First-principles data

[r2SCAN+rVV10] pristine Si(001)(2×1), reaction AsH2C(CH3)3(g) → AsHC(CH3)3* + H* (dissociative adsorption) at facing atoms of two dimer rows (bare Si and bare Si), in-plane supercell area of 2.36 nm²: zero-point correction to the adsorption energy before reaction = 0.03 eV